[r2SCAN on r2SCAN+rVV10 geometries] hydroxylated (0001) surface of α-Al2O3 with a bridging OH density of 15.3 nm⁻², Al atom (bonded to 3 O and Al of the surface) of the adsorbed product of the step O-H* + (O)2AlCl* → (O)3Al* + HCl (earlier: AlCl3 monomer binds at O-H and loses Cl as HCl, then the grafted group loses Cl as HCl to another O-H), coverage 0.73 per nm² (remark: the product may have lower forms): Bader charge on Al in the ground state = 2.47 e, Al Bader charge (core-hole state, incl. hole charge) = 2.88 e, gain in QTAIM electron population of the adsorbate due to the core hole (exaggerates the charge transfer) = 0.59